Calculated properties

DFT (r2SCAN) run on GdSn (Cmcm) finished: largest atomic moment = 7.23 μB, magnetisation = 0.00 T, size of the spin polarisation at Fermi level = 0.00 %, lead of parallel spins over the best other order = -29 meV per magnetic atom